DFT results

KMg4Sb3 (space group P4/mmm, No. 123)
functional: AM05
stiffness matrix element C13: 9.14 GPa
stiffness matrix element C33: 35.45 GPa
stiffness matrix element C44: 1.86 GPa
ν (Hill average): 0.340

AuMg4 (space group I4/mmm, No. 139)
functional: PBEsol
calculated bandgap energy: 0.0 eV

SrSbAsO6 (space group P312, No. 149)
functional: optPBE-vdW
lowest optical-branch frequency at the BZ center (negative for an imaginary mode): 127.3 cm-1

VSe (space group P63/mmc, No. 194), -2.4% (0001) biaxial strain
functional: r2SCAN
remark: not the ground state
magnetic moment: 1.5 μ_B/atom

CoCu5 (space group C2/m, No. 12)
functional: r2SCAN+rVV10
mean atomic volume: 11 A^3/atom

TaIrSi (space group F-43m, No. 216)
functional: AK13
calculated lowest direct bandgap: 1.618 eV

VNi2Si3 (space group P-4m2, No. 115)
functional: LDA
remark: without LO-TO splitting
maximum zone-center phonon frequency (no LO-TO splitting): 392 cm-1

MgGaAlSeSTe2 (space group P1, No. 1), ε_biax = +1.5% in the (010) plane, all other strains zero
functional: r2SCAN
lowest optical-branch frequency at the BZ center (negative for an imaginary mode): 68.11 cm-1
direction-averaged optical dielectric constant: 5.937
static refractive index n(0) averaged over directions: 2.437

TaW2Mo3 (space group P4/mmm, No. 123)
functional: PET-MAD-S 1.6 (machine-learned potential)
stiffness matrix element C44: 94.61 GPa
ν (Hill average): 0.293
isotropic aggregate VP: 4.865 km s⁻¹
polycrystalline shear wave velocity: 2.634 km s⁻¹
Debye temperature derived from elastic moduli: 346.1 K

Mg2SnGeN4 (space group Pmn21, No. 31), -0.5% uniaxial strain parallel to [100]
functional: LDA
calculated lowest direct bandgap: 1.508 eV

AgCuAl (space group I4mm)
functional: HSEsol
mean atomic volume: 14 A^3/atom

Ca2CuNiGe2 (space group P-4m2)
functional: PET-OMat-S (machine-learned potential)
lowest optical-branch frequency at the BZ center (negative for an imaginary mode): 66.78 cm-1